DFT results

CaBi2O4 (C2/c) by HSE06 => net magnetic moment 0.0 μB/atom
Ti₄GeN₂ (P6₃/mmc, No. 194) by r2SCAN (remark: the magnetic order is undecided) => net magnetic moment 0.0 μB/atom
Zn₄Mg₆Ac (P-6m2, No. 187) by r2SCAN => net magnetic moment 0.0 μB/atom
Y₃Te₂ (P-3m1, No. 164) by r²SCAN+rVV10 (remark: the magnetic order is undecided) => net magnetic moment 0.1 μB/atom
Ge₃Sb₄O₁₂ (I-43d, No. 220) by r2SCAN => net magnetic moment 0.0 μB/atom
Ba2Ni5Ge4 (C2/m) by r²SCAN+rVV10 => net magnetic moment 0.0 μB/atom
BiRbTe₂ (R-3m, No. 166) by r²SCANh => net magnetic moment 0.0 μB/atom
RuGe2 (C2/m) by r2SCAN => net magnetic moment 0.0 μB/atom
Mn₃O₂F₄ (P4₂/mnm, No. 136) by r²SCAN+U => net magnetic moment 0.0 μB/atom
Sc₃Sb₂Se (Immm, No. 71) by r2SCAN => net magnetic moment 0.0 μB/atom
2H-barium nickel trioxide by r²SCAN+rVV10 => net magnetic moment 0.0 μB/atom
YCsGeS₄ (P2₁, No. 4) by r2SCAN => net magnetic moment 0.0 μB/atom